Computed values

Q: What does PBEsol give for the (11-20) surface of Cd3ZnSe4 (P3m1) (10.5 Å film)?
A: The electron affinity is 4.30 eV.